We ran r²SCAN-D4/SMD//B3LYP-D4 on the aqueous cleavage of the Ge-O bond of Ge(OH)3-OGeH3 (a cluster model of GeO2) by F⁻ (3 further explicit waters, etchant at 1 mol/L, associative path) (remark: this method missed its lab check) and found that its free energy of activation ΔG<sub>act</sub> (25 °C, max. rise from reactants or any prior minimum) is 59.9 kJ/mol and its per-bond log10 TST rate (rate in s⁻¹) for 1 M etchant at T = 25 °C is 2.3.

When B–F hydrolysis of [B(OH)<sub>3</sub>-F]⁻ (aq, HF-assisted) (3 further explicit waters, etchant at 1 mol/L, a second alternative to the lowest path found, dissociative path) is calculated with LC-ωPBE-D3(BJ)/SMD//B3LYP-D4 (remark: this method missed its lab check), the free energy of activation ΔG<sub>act</sub> (25 °C, max. rise from reactants or any prior minimum) is 45.1 kJ/mol.

We ran ωB97M-V/SMD//B3LYP-D4 on Ge-Ge bond cleavage in GeH(GeH<sub>3</sub>)(OH)-GeH<sub>3</sub> (a cluster model of germanium) by HF<sub>2</sub>⁻ in aqueous solution (3 further explicit waters, etchant at 1 mol/L, direct path with no adduct) (remark: this method missed its lab check; ωB97M-V's barriers for Ge and SiGe are far above those from measured etch rates) and found that its free energy of activation ΔG<sub>act</sub> (25 °C, max. rise from reactants or any prior minimum) is 124.6 kJ/mol, its per-bond log10 TST rate (rate in s⁻¹) for 1 M etchant at T = 25 °C is -9.0 and its log k<sub>2</sub> (Eyring, per bond, k<sub>2</sub> in M⁻¹ s⁻¹, 25 °C, infinite dilution) is -9.0.

We ran LC-ωPBE-D3(BJ)/SMD//B3LYP-D4 on aqueous hydrolysis of the silicon–nitrogen bond by H2O in silicon nitride modeled as the Si(OH)<sub>3</sub>-NHSiH<sub>3</sub> cluster (3 further explicit waters, in pure water, associative path) (remark: this method missed its lab check; ωB97M-V's Si-N barriers are far below those from measured etch rates) and found that its free energy of activation ΔG<sub>act</sub> (25 °C, max. rise from reactants or any prior minimum) is 87.9 kJ/mol and its log₁₀(k<sub>TST</sub>/s⁻¹) per bond (pure H₂O, 25 °C) is -2.6.

We ran r²SCAN-D4/SMD//B3LYP-D4 on the reaction in which aqueous F⁻ cleaves the Si-H bond of Si(OH)F<sub>2</sub>-H (3 further explicit waters, etchant at 1 mol/L, an alternative to the lowest path found, associative path) (remark: this method missed its lab check) and found that its free energy of activation ΔG<sub>act</sub> (25 °C, max. rise from reactants or any prior minimum) is 81.1 kJ/mol.

We ran LC-ωPBE-D3(BJ)/SMD//B3LYP-D4 on the aqueous cleavage of the Si-O bond of Si(OH)F2-OH by OH⁻ (3 further explicit waters, etchant at 1 mol/L, associative path) (remark: this method missed its lab check) and found that its free energy of activation ΔG<sub>act</sub> (25 °C, max. rise from reactants or any prior minimum) is 72.9 kJ/mol and its per-bond log10 TST rate (rate in s⁻¹) for 1 M etchant at T = 25 °C is 0.0.

We ran PBE0-D3(BJ)/SMD//B3LYP-D4 on H<sub>3</sub>PO<sub>4</sub>-assisted hydrolysis of the Si–N bond in the silicon nitride cluster model Si(NH<sub>2</sub>)<sub>3</sub>-NHSiF<sub>3</sub> in aqueous solution (3 further explicit waters, etchant at 1 mol/L, associative path) (remark: this method missed its lab check; probably overstates the barrier, as another protonated group would leave first; ωB97M-V's Si-N barriers are far below those from measured etch rates) and found that its largest free energy barrier at 25 °C measured from the reactants or any preceding on- or off-pathway minimum is 116.5 kJ/mol and its per-bond log10 TST rate (rate in s⁻¹) for 1 M etchant at T = 25 °C is -7.6.

When the aqueous cleavage of the Si-O bond of Si(OSiH3)(OH)2-OSiH3 (a cluster model of SiO2) by NH3 (3 further explicit waters, etchant at 1 mol/L, associative path) is calculated with ωB97M-V/SMD//B3LYP-D4 (remark: this method missed its lab check), the free energy of activation ΔG<sub>act</sub> (25 °C, max. rise from reactants or any prior minimum) is 121.9 kJ/mol, the per-bond log10 TST rate (rate in s⁻¹) for 1 M etchant at T = 25 °C is -8.6 and the log k<sub>2</sub> (Eyring, per bond, k<sub>2</sub> in M⁻¹ s⁻¹, 25 °C, infinite dilution) is -8.6.

When the aqueous cleavage of the Si-N bond of Si(NH2)3-N(CH3)SiH3 (a cluster model of SiCN) by HF with H3O⁺ (3 further explicit waters, etchant at 1 mol/L, its parts already together, an alternative to the lowest path found, associative path) is calculated with LC-ωPBE-D3(BJ)/SMD//B3LYP-D4 (remark: this method missed its lab check; ωB97M-V's Si-N barriers are far below those from measured etch rates), the free energy of activation ΔG<sub>act</sub> (25 °C, max. rise from reactants or any prior minimum) is 45.5 kJ/mol.

We ran ωB97M-V/SMD//B3LYP-D4 on the wet-etch step in which aqueous HF<sub>2</sub>⁻ cleaves the Si-Si bond of SiH<sub>2</sub>-SiH<sub>2</sub> in the SiH<sub>2</sub>(SiH<sub>2</sub>)<sub>4</sub> ring representing amorphous silicon (3 further explicit waters, etchant at 1 mol/L, an alternative to the lowest path found, associative path) (remark: this method missed its lab check; rough, as a constrained structure stands in for a saddle) and found that its free energy of activation ΔG<sub>act</sub> (25 °C, max. rise from reactants or any prior minimum) is 80.3 kJ/mol.

We ran PBE0-D3(BJ)/SMD//B3LYP-D4 on Si–Si bond cleavage by water in the Si cluster model Si(OH)<sub>3</sub>-SiH<sub>3</sub> in the aqueous phase (3 further explicit waters, in pure water, an alternative to the lowest path found, associative path) (remark: this method missed its lab check) and found that its free energy of activation ΔG<sub>act</sub> (25 °C, max. rise from reactants or any prior minimum) is 99.2 kJ/mol.

When the aqueous cleavage of the B-O bond of [B(OH)3-OSiH3]⁻ (a cluster model of borosilicate glass) by water (3 further explicit waters, in pure water, dissociative path) is calculated with r²SCAN-D4/SMD//B3LYP-D4 (remark: this method missed its lab check), the free energy of activation ΔG<sub>act</sub> (25 °C, max. rise from reactants or any prior minimum) is 34.8 kJ/mol and the log₁₀(k<sub>TST</sub>/s⁻¹) per bond (pure H₂O, 25 °C) is 6.7.

When Sn–N bond cleavage in Sn(OH)<sub>3</sub>-NHSn(OH)<sub>3</sub> (a cluster model of the oxidized tin nitride surface) by F⁻ in aqueous solution (3 further explicit waters, etchant at 1 mol/L, a path on which the metal first binds the new group) is calculated with ωB97M-V/SMD//B3LYP-D4 (remark: this method missed its lab check; the metal has fewer neighbors than in many solids, so may react far more easily than its film; the metal may hold too few waters; ωB97M-V's barriers on metals are below measured ones; forms with a further bridge, which can be much lower, were left out), the free energy of activation ΔG<sub>act</sub> (25 °C, max. rise from reactants or any prior minimum) is 71.8 kJ/mol and the per-bond log10 TST rate (rate in s⁻¹) for 1 M etchant at T = 25 °C is 0.2.

We ran PBE0-D3(BJ)/SMD//B3LYP-D4 on the aqueous cleavage of the Si-N bond of Si(NH2)3-N(SiH3)2 (a cluster model of silicon nitride) by F⁻ with NH4⁺ (3 further explicit waters, etchant at 1 mol/L, its parts already together, associative path) (remark: this method missed its lab check; probably overstates the barrier, as another protonated group would leave first; ωB97M-V's Si-N barriers are far below those from measured etch rates) and found that its free energy of activation ΔG<sub>act</sub> (25 °C, max. rise from reactants or any prior minimum) is 68.4 kJ/mol and its log10 of the per-bond transition state theory rate in s⁻¹ at 25 °C with 1 M preformed etchant complex is 0.8.

When the aqueous cleavage of the Zn-O bond of Zn(OH)(H2O)2-OGa(OH)2(H2O) (a cluster model of an oxide of In, Ga, Zn or Sn, such as IGZO or ITO) by H2O2 (keeping its O-O bond) (3 further explicit waters, etchant at 1 mol/L, a path on which the metal first binds the new group) is calculated with ωB97M-V/C-PCM//B3LYP-D4 (remark: this method missed its lab check; the metal has fewer neighbors than in many solids, so may react far more easily than its film; the metal may hold too few waters; ωB97M-V's barriers on metals are below measured ones; forms with a further bridge, which can be much lower, were left out), the free energy of activation ΔG<sub>act</sub> (25 °C, max. rise from reactants or any prior minimum) is 25.4 kJ/mol and the per-bond log10 TST rate (rate in s⁻¹) for 1 M etchant at T = 25 °C is 8.3.

We ran ωB97M-V/C-PCM//B3LYP-D4 on the aqueous cleavage of the Si-C bond of SiF3-CH3 (a cluster model of a low-k organosilicate) by HF2⁻ (no further explicit waters, etchant at 1 mol/L, associative path) (remark: this method missed its lab check; with so few waters the separated reactants lie too high, so the etchant seems too reactive) and found that its free energy of activation ΔG<sub>act</sub> (25 °C, max. rise from reactants or any prior minimum) is 117.3 kJ/mol and its per-bond log10 TST rate (rate in s⁻¹) for 1 M etchant at T = 25 °C is -7.8.